1. rhombohedral AuInS2 (space group R-3m), uniaxial strain ε = +1% along [0001]: ωB97X calculated bandgap energy 6.25 eV
2. monoclinic AsCPV2 (space group P2/m): BEEF-vdW calculated bandgap energy 0.00 eV